Calculated properties

VC (vanadium carbide) (P6<sub>3</sub>/mmc, hexagonal), started as wurtzite by r2SCAN => formation energy -0.5 eV per atom [lab value: VC (NaCl type, Fm-3m): formation enthalpy = -100.9 kJ/mol]
stannite-type ZnAg2GeS4 by BEEF-vdW (remark: doubtful) => hole effective mass m<sub>h</sub>* harmonically averaged over directions 0.335 m_e
MgCrF<sub>5</sub> (C2/c, monoclinic) by r2SCAN => hole effective mass m<sub>h</sub>* harmonically averaged over directions 4.678 m_e, maximum local spin moment 2.842 μB
MgB<sub>2</sub>S<sub>4</sub> (I4/m, tetragonal) by PBEsol => minimum optical phonon frequency ω<sub>min</sub> at the Γ point (imaginary modes negative) 54.82 1/cm, one-third of the trace of the high-frequency dielectric tensor 5.721, long-wavelength index of refraction (isotropic average) 2.392, n<sub>e</sub> − n<sub>o</sub> 0.253
La<sub>2</sub>GaAl<sub>2</sub>Sn (P-6m2, hexagonal) by HSE06 (remark: doubtful: it includes the strain energy of another functional's geometry) => formation energy -0.7 eV per atom
Ta3Co4Ge4 (Immm) by r2SCAN => formation energy -0.2 eV per atom
TiPt2S6 (R-3), at 1.5 GPa by r²SCAN+D3(BJ) => hole effective mass m<sub>h</sub>* harmonically averaged over directions 0.856 m_e
Mg<sub>3</sub>Zn<sub>4</sub>Te<sub>7</sub> (Cm, monoclinic) by HSE06 => calculated lowest direct band-gap energy E<sub>dir</sub> 2.545 eV, Voigt–Reuss–Hill shear modulus 18.49 GPa, Hill Young's modulus E<sub>H</sub> 48.45 GPa, Poisson's ratio (Voigt–Reuss–Hill average) 0.310, longitudinal wave speed c<sub>L</sub> in a polycrystal 3.783 km s⁻¹, polycrystalline transverse sound velocity 1.984 km s⁻¹
MnN (manganese mononitride) (I4/mmm, tetragonal), -1% biaxial strain in the (100) plane by r2SCAN => net magnetization 0.0 μ_B/atom
HgZn4S2Te3 (R3m), +1% biaxial strain in the (0001) plane by PBEsol => ΔE vs. the undeformed cell 1.355 meV atom⁻¹, mean biaxial stress (tension positive) 0.936 GPa
anti-ReO3-type sodium nitride by PBEsol => elastic stiffness c44 7.10 GPa, Poisson's ratio (Voigt–Reuss–Hill average) 0.273, longitudinal wave speed c<sub>L</sub> in a polycrystal 5.444 km s⁻¹, polycrystalline transverse sound velocity 3.044 km s⁻¹, Debye temperature Θ<sub>D</sub> from the average sound velocity 341.1 K
ScTiNi<sub>2</sub> (P4/mmm, tetragonal) by r2SCAN => near-Fermi-level density of states (DOS, window half-width ≈ 0.2 eV) 0.890 states/eV per atom, average Fermi velocity 3.543 10⁵ m/s
Na<sub>4</sub>MgSi<sub>2</sub>Se<sub>6</sub> (C2, monoclinic), -2% uniaxial strain along [100] by r2SCAN => effective mass of electrons 0.75 m_e
Pb5C3Ge2 (P3m1) by SCAN => near-Fermi-level density of states (DOS, window half-width ≈ 0.2 eV) 0.281 states/eV per atom
Li4TiS4 (I-42m) by TASK => effective mass of electrons 1.46 m_e
MgCdSe<sub>2</sub> (Amm2, orthorhombic) by PBEsol => average volume per atom 28 A^3/atom
Sc<sub>2</sub>CrAu<sub>9</sub> (P4/mmm, tetragonal) by vdW-DF2 => net magnetization 0.4 μ_B/atom
MoPd7Pt (Imm2) by r2SCAN => average volume per atom 15 A^3/atom
Mn<sub>2</sub>Fe<sub>2</sub>CoNi<sub>3</sub> (Fmmm, orthorhombic) by PET-OMat-S (machine-learned potential) (remark: doubtful: the cells may differ in a second way, such as a distortion that only some of them made, so their differences needn't come from the stated change) => Voigt–Reuss–Hill shear modulus 83.06 GPa, Hill Young's modulus E<sub>H</sub> 203.8 GPa, highest zone-center phonon frequency of the computed cell 312.8 1/cm
PtIn<sub>2</sub> (I4/mcm, tetragonal), on the lattice of RhIn2 by r2SCAN => compression modulus 90 GPa
MoCo (Pnma, orthorhombic) by LDA (VWN) => near-Fermi-level density of states (DOS, window half-width ≈ 0.2 eV) 1.148 states/eV per atom
Hf2FeN (P63/mmc) by PBEsol+SOC => near-Fermi-level density of states (DOS, window half-width ≈ 0.2 eV) 0.434 states/eV per atom, maximum local spin moment 0.988 μB, max. abs. orbital moment on a single atom 0.009 μB
CuHg2AlTe4 (Pmn21) by r2SCAN => average volume per atom 31 A^3/atom
Li<sub>3</sub>LaAs<sub>2</sub> (P-3m1, trigonal) by evGW0@r²SCAN => calculated band gap 0.8 eV
NbTiSnS6 (P3m1) by r²SCAN+rVV10 => formation energy -1.1 eV per atom
Zr<sub>4</sub>HfC<sub>4</sub> (I4/m, tetragonal) by PET-OMAD-S (machine-learned potential) (remark: without LO-TO splitting) => highest-frequency Γ mode without LO–TO splitting 621 1/cm
La2AsSe (Fmmm) by PBEsol => average volume per atom 28 A^3/atom
Ag<sub>2</sub>TlInS<sub>4</sub> (I-4, tetragonal) by PBEsol => average volume per atom 24 A^3/atom
Ta<sub>2</sub>NbSiC<sub>4</sub> (P3m1, trigonal) by r2SCAN => elastic stiffness c33 334.3 GPa, elastic stiffness c44 64.44 GPa, Poisson's ratio (Voigt–Reuss–Hill average) 0.322, longitudinal wave speed c<sub>L</sub> in a polycrystal 6.241 km s⁻¹, polycrystalline transverse sound velocity 3.195 km s⁻¹, Debye temperature Θ<sub>D</sub> from the average sound velocity 451.7 K
Ti5Zn3 (Cmmm) by LDA => near-Fermi-level density of states (DOS, window half-width ≈ 0.2 eV) 1.059 states/eV per atom
SrPd<sub>2</sub>Si<sub>2</sub> (P4/nmm, tetragonal) by r2SCAN => formation energy -0.7 eV per atom
Sr<sub>2</sub>Y<sub>2</sub>O<sub>2</sub>S<sub>3</sub> (C2/m, monoclinic) by PBEsol => formation energy -2.6 eV per atom